Simulation summary

crystal; space group; case; functional; remark; result
MnPb2S3; #12; biaxially strained by +0.8% in the (100) plane; MACE-MPA-0 (machine-learned potential); -; "energy relative to the unstrained cell 0.608 meV/atom; mean in-plane stress, positive in tension 0.525 GPa"
Ta3NbO10; Pm; +1.5% shear strain between [100] and [010]; PET-MAD-S 1.6+D3(BJ) (machine-learned potential); -; "energy relative to the unstrained cell 0.552 meV/atom; shear stress 0.853 GPa"
WMoS2Te2; P3m1; +2.25% shear strain between [1-100] and [0001]; PBE+D3(BJ); -; "energy relative to the unstrained cell 0.810 meV/atom; shear stress 0.580 GPa"
ordered Zr0.5Ti0.5Cu; #38; biaxially strained by -1.6% in the (100) plane; EAM (force field); doubtful: it relaxed to a cell whose proportions differ from the given one's by over 8%; "energy relative to the unstrained cell 4.823 meV/atom; mean in-plane stress, positive in tension -3.281 GPa"
TiVGeSi3; C2; -2.4% uniaxial strain along [100]; SevenNet-l3i5 (machine-learned potential); -; "energy relative to the unstrained cell 4.680 meV/atom; uniaxial stress, positive in tension -4.577 GPa"
Cd3ZnS4; P3m1; +2.4% biaxial strain in the (0001) plane; PET-OMAD-S (machine-learned potential); -; "energy relative to the unstrained cell 7.949 meV/atom; mean in-plane stress, positive in tension 2.237 GPa"
Sn3KP3; #62; uniaxial strain ε = -3.6% along [010]; DFT (PBE); doubtful; energy relative to the unstrained cell 8.114 meV/atom
SnGe; Pmma; +2.25% shear strain between [100] and [010]; PET-OMAD-S (machine-learned potential); -; "energy relative to the unstrained cell 0.779 meV/atom; shear stress 0.377 GPa"
AlPtMo3Nb3; #146; uniaxial strain ε = +2% along [0001]; PET-OMAD-S (machine-learned potential); -; "energy relative to the unstrained cell 3.970 meV/atom; uniaxial stress, positive in tension 4.002 GPa"
Ge3Si13; Pm; +1.5% biaxial strain in the (001) plane, other dimensions held; Tersoff (force field); -; "energy relative to the unstrained cell 6.506 meV/atom; mean in-plane stress, positive in tension 3.285 GPa"
ordered In0.5Al0.5Sb; #115; under +1.5% shear between [001] and [110]; PET-MAD-S 1.6 (machine-learned potential); -; "energy relative to the unstrained cell 0.599 meV/atom; shear stress 0.422 GPa"
Cu2BaO2; #141; biaxially strained by -3% in the (100) plane; rigid-ion Morse (force field); -; "energy relative to the unstrained cell 15.05 meV/atom; mean in-plane stress, positive in tension -5.378 GPa"
Na2KS3; Amm2; +0.75% uniaxial strain along [100]; PET-OMAD-S (machine-learned potential); -; "energy relative to the unstrained cell 0.128 meV/atom; uniaxial stress, positive in tension 0.219 GPa"
ZnMg2O3; #164; biaxially strained by -2.4% in the (0001) plane; DFT (PBEsol); -; "energy relative to the unstrained cell 13.20 meV/atom; mean in-plane stress, positive in tension -9.665 GPa"
α-tin monoxide; #129; biaxially strained by +1.5% in the (001) plane; r2SCAN+rVV10; -; "energy relative to the unstrained cell 4.122 meV/atom; mean in-plane stress, positive in tension 2.741 GPa"
alpha-LiGaO2; R-3m; -1.5% uniaxial strain along [0001], other dimensions held; PW91; -; "energy relative to the unstrained cell 1.388 meV/atom; uniaxial stress, positive in tension -3.194 GPa"
ordered MgSe0.75S0.25; #221; under +2.4% shear between [001] and [110]; rev-vdW-DF2; -; "energy relative to the unstrained cell 1.682 meV/atom; shear stress 1.139 GPa"
HfMoSi2C4; P3m1; -2% biaxial strain in the (0001) plane; PET-OMat-S (machine-learned potential); -; "energy relative to the unstrained cell 11.74 meV/atom; mean in-plane stress, positive in tension -7.717 GPa"
CuRuLa2Sb4; #115; biaxially strained by +0.5% in the (100) plane; MACE-MPA-0 (machine-learned potential); -; "energy relative to the unstrained cell 0.344 meV/atom; mean in-plane stress, positive in tension 0.431 GPa"
ordered MoS1.25Se0.75; #6; biaxially strained by -1.6% in the (001) plane; PET-OMAD-S+D3(BJ) (machine-learned potential); -; "energy relative to the unstrained cell 7.640 meV/atom; mean in-plane stress, positive in tension -4.542 GPa"
GeS; -; sheet, -0.75% uniaxial strain along a shortest lattice vector; DFT (PBE); -; "energy relative to the unstrained cell 0.076 meV/atom; uniaxial stress, positive in tension -0.115 N/m"
Nb2CN; #12; uniaxial strain ε = +3% along [100]; PET-MAD-S 1.6 (machine-learned potential); -; "energy relative to the unstrained cell 11.24 meV/atom; uniaxial stress, positive in tension 10.37 GPa"
GeSi2; #156; uniaxial strain ∥ [0001]: -3%, transverse dimensions constant; PET-OMat-S (machine-learned potential); -; "energy relative to the unstrained cell 10.34 meV/atom; uniaxial stress, positive in tension -5.267 GPa"
NiPt; R-3m; +4.5% shear strain between [0001] and [11-20]; PET-OMat-S (machine-learned potential); -; "energy relative to the unstrained cell 7.096 meV/atom; shear stress 3.757 GPa"